DFT results

* YGdCs₂Te₄ (space group P3̄m1): HSE06 calculated direct band gap 1.98 eV, calculated energy gap including spin-orbit interaction 1.71 eV